Crystal; Symmetry; Method; net spin moment [μB/atom]
rhombohedral Ni3Ga3Ge2; No. 166; r²SCAN; 0.00